DFT results

HfB2 [No. 191], vacancy-assisted molybdenum migration, substitutional on the Hf site, paired with V_Hf / RPBE on r²SCAN geometries (remark: not checked against measurements; a lower path may be missing; activation energies built on it missed their lab check) / migration barrier within the (001) plane: 6.39 eV / highest saddle-point energy for solute jumps, relative to the most stable solute–vacancy pair: 6.39 eV
Ni2Si [Pnma], Sn migration by the vacancy mechanism, on Ni's site, paired with a vacancy of Ni, axes b < a < c / RPBE on r²SCAN geometries (remark: not checked against measurements; an upper bound; activation energies built on it missed their lab check) / activation energy for migration in the [010] direction: 1.19 eV / upper-bound migration barrier for diffusion in the (001) plane: 1.30 eV / upper bound on the 3D migration barrier: 1.34 eV / highest saddle-point energy for solute jumps, relative to the most stable solute–vacancy pair: 0.85 eV
TaN [No. 189], Mn_i migration / PBEsol on r²SCAN geometries (remark: not checked against measurements; a lower path may be missing) / activation energy for migration in the [001] direction: 1.13 eV / upper bound on the 3D migration barrier: 1.63 eV
ZrB2 [No. 191], Mg_i migration / optB86b-vdW on r²SCAN geometries (remark: not checked against measurements) / migration barrier within the (001) plane: 2.41 eV / migration barrier in all three dimensions: 3.06 eV / relative energy of the true interstitial configuration, referenced to the most stable configuration with the atom on a host site: 1.97 eV / migration barrier for purely interstitial diffusion, without occupying a host lattice site: 0.43 eV
diffusion of the interstitial N in bulk fluorite NiSi2 / RPBE (remark: not checked against measurements) / activation energy for migration: 0.33 eV
TiSi [Pnma], Sc migration by the vacancy mechanism, on Ti's site, paired with a vacancy of Ti, axes b < c < a / RPBE on r²SCAN geometries (remark: not checked against measurements; activation energies built on it missed their lab check) / activation energy for migration in the [010] direction: 2.99 eV / upper bound on the 3D migration barrier: 3.40 eV / highest saddle-point energy for solute jumps, relative to the most stable solute–vacancy pair: 2.92 eV
TiN [No. 225], vacancy-assisted lanthanum migration, substitutional on the Ti site, paired with V_Ti / RPBE on r²SCAN geometries (remark: not checked against measurements; activation energies built on it missed their lab check) / migration barrier in all three dimensions: 3.15 eV / highest saddle-point energy for solute jumps, relative to the most stable solute–vacancy pair: 2.23 eV
TaC [Fm-3m], Pd migration by the vacancy mechanism, on C's site, paired with a vacancy of C / r2SCAN (remark: not checked against measurements; activation energies built on it missed their lab check) / migration barrier in all three dimensions: 3.32 eV / highest saddle-point energy for solute jumps, relative to the most stable solute–vacancy pair: 2.71 eV
bromellite (BeO), Cr_i migration, path: the lowest for long-range travel within one plane, charge +3 / r2SCAN (remark: not checked against measurements) / migration energy barrier: 2.13 eV
Ti2CN [No. 141], vacancy-assisted lanthanum migration, ordered compound, not a random alloy, X_Ti–V_Ti pair (X = migrating atom) / RPBE on r²SCAN geometries (remark: not checked against measurements; activation energies built on it missed their lab check) / migration barrier within the (001) plane: 4.02 eV / upper bound on the 3D migration barrier: 4.18 eV / highest saddle-point energy for solute jumps, relative to the most stable solute–vacancy pair: 2.37 eV
diffusion of the pair of substitutional As and a vacancy on Si sites along the (110) twin boundary in MnP-type NiSi / r2SCAN (remark: not checked against measurements) / energy barrier to migration along [001]: 2.01 eV / energy barrier to migration along [1-10]: 2.01 eV / lowest activation energy for migration along the boundary minus that in the bulk: 0.52 eV / migration barrier in the easiest direction minus the bulk's, plus the segregation energy: -0.24 eV
W adatom on the Si/W-terminated (103) surface of C11b WSi2, unreconstructed surface / r2SCAN (remark: this method missed its lab check on pure metals' adatoms; its lowest form is W on Si's site plus Si adatom; this ideal face wouldn't be stable in equilibrium) / migration energy barrier in the [010] direction: 0.54 eV / saddle-point energy for migration along [010] relative to the path's lowest metastable state: 0.35 eV / transition-state energy relative to the unreconstructed defect for migration along [010]: 0.17 eV
Al3Nb [No. 139], vacancy-assisted bismuth migration, substitutional on the Al site, paired with V_Al / PBEsol on r²SCAN geometries (remark: not checked against measurements; activation energies built on it missed their lab check) / migration barrier within the (001) plane: 1.04 eV / upper bound on the 3D migration barrier: 1.98 eV / highest saddle-point energy for solute jumps, relative to the most stable solute–vacancy pair: 0.67 eV
AlIr [No. 221], vacancy-assisted copper migration, substitutional on the Ir site, paired with V_Ir / r2SCAN (remark: not checked against measurements; the ideal crystal is unstable in this method; an upper bound; activation energies built on it missed their lab check) / migration barrier in all three dimensions: 4.67 eV / highest saddle-point energy for solute jumps, relative to the most stable solute–vacancy pair: 1.77 eV
NbB2 [No. 191], vacancy-assisted lanthanum migration, substitutional on the Nb site, paired with V_Nb / optB86b-vdW on r²SCAN geometries (remark: not checked against measurements; activation energies built on it missed their lab check) / migration barrier within the (001) plane: 5.67 eV / upper bound on the 3D migration barrier: 9.23 eV / highest saddle-point energy for solute jumps, relative to the most stable solute–vacancy pair: 3.59 eV
TiSi2 [No. 63], Mo_i migration, axes a < c < b / optB86b-vdW on r²SCAN geometries (remark: not checked against measurements) / activation energy for migration in the [100] direction: 2.13 eV / migration barrier within the (010) plane: 2.15 eV / upper bound on the 3D migration barrier: 3.28 eV / transition-state solution energy of Mo, highest saddle, vs. elemental bulk Mo: 5.76 eV